First-principles data

compound; system; theory; remark; lower limit of log10 of the uptake-rate ratio Cu(111)/SiOCH at 150 °C; upper bound on log10 of the uptake-rate ratio, Cu(111) to SiOCH, at 150 °C
bare Cu(111) versus methylated amorphous SiO2 (a model of SiOCH), with 2.8 Si-CH3 and 1.4 OH per nm²; initial uptake of (2,4-dimethylpentadienyl)(ethylcyclopentadienyl)ruthenium with no inhibitor, precursor partial pressure 10 Pa; transition-state theory on optB88-vdW//r2SCAN+rVV10 (no better than guessing on published processes); "r2SCAN+rVV10 missed its lab check on sticking probabilities; first steps on ideal surfaces, not a film's selectivity; one patch of a glass that a learned potential made; the limits are for a further step that takes 1 s or no time; the slab may have a lower form; this approach missed its lab check on selectivity; uptake on Cu(111) may be too high; uptake on SiOCH may be too low"; 1.7; 3.2